We ran r2SCAN + T-matrix and Boltzmann transport on an Er atom occupying a Sn lattice site in cassiterite (tin dioxide) (defect charge -1, conc. 1E20 cm-3, w/o free-carrier scattering, directional avg.) (remark: this method missed its lab check on dopants that give free carriers; the defect's scattering is probably a little low) and found that its decrease in the lattice contribution to the thermal conductivity at 300 K is 25 % and its Δ(1/κ) at 300 K is 7.0 m K/kW.